Task: estimate the ωB97M-V/SMD//B3LYP-D4 result for the transition state in the aqueous cleavage of the Ge-Te bond of GeH2(OH)-TeGeH3 (a cluster model of GeTe) by water (3 further explicit waters, in pure water, direct path with no adduct; at this point: Ge-O forms, Ge-Te breaks and H transfer).
Answer: WBI(Ge–Te_leaving) 0.41, intrinsic atomic orbital partial charge on the central germanium atom 1.01 e, IAO charge on the leaving Te -0.63 e and forming-bond Ge–O Wiberg index 0.52

Task: estimate the ωB97M-V/SMD//B3LYP-D4 result for the transition state in the aqueous cleavage of the Ge-Te bond of GeH2(OH)-TeGeH3 (a cluster model of GeTe) by HBr (3 further explicit waters, etchant at 1 mol/L, its parts already together, direct path with no adduct; at this point: Ge-Br forms and Ge-Te breaks) (remark: the vibrations don't confirm a saddle).
Answer: WBI(Ge–Te_leaving) 0.26, intrinsic atomic orbital partial charge on the central germanium atom 0.87 e, IAO charge on the leaving Te -0.68 e and forming-bond Ge–Br Wiberg index 0.75

Q: What does ωB97M-V/SMD//B3LYP-D4 give for the second intermediate in the aqueous oxidation of the Ge-Te bond of GeH2(OH)-TeGeH3 (a cluster model of GeTe) by H2O2 (3 further explicit waters, etchant at 1 mol/L, multistep oxidation; at this point: with the bond whole after the oxidant has split)?
A: The WBI(Ge–Te_leaving) is 0.84, the intrinsic atomic orbital partial charge on the central germanium atom is 0.79 e and the IAO charge on the leaving Te is 0.88 e.

Q: What does ωB97M-V/SMD//B3LYP-D4 give for the transition state in the aqueous cleavage of the Ge-Te bond of GeH2(OH)-TeGeH3 (a cluster model of GeTe) by H3PO4 (3 further explicit waters, etchant at 1 mol/L, direct path with no adduct; at this point: Ge-O forms and Ge-Te breaks) (remark: the vibrations don't confirm a saddle)?
A: The WBI(Ge–Te_leaving) is 0.10, the intrinsic atomic orbital partial charge on the central germanium atom is 1.16 e, the IAO charge on the leaving Te is -0.77 e and the forming-bond Ge–O Wiberg index is 0.62.